Computed values

La$_{6}$Ge$_{2}$Te$_{3}$Se (space group C2/m) | r²SCAN+rVV10 (remark: metallic, and in good metals electrons carry most of the heat) | bulk-to-shear modulus ratio: 1.78 | longitudinal sound velocity v$_{L}$: 4.15 km/s | transverse acoustic velocity: 2.35 km/s | average sound velocity: 2.61 km/s | Debye temperature (Θ$_{D}$): 245 K | minimum lattice thermal conductivity κ$_{min}$: 0.49 W m⁻¹ K⁻¹